Formula; System; Method; Cl–Ge bond length to the surface before the recoil [Å]; QTAIM charge of the kicked Cl atom prior to the kick [e]
2×1 reconstructed Si0.5Ge0.5(100) surface, each dimer atom bearing one H, with Cl substituted for H at a density of 4.9 per square nanometre; recoil ejection of Cl from the surface, chlorine at the very top of the slab, attached through 1 Cl–Ge bond, recoiling perpendicularly outward, 0 K, 1.22 nm² cell; r²SCAN; 2.17; -0.52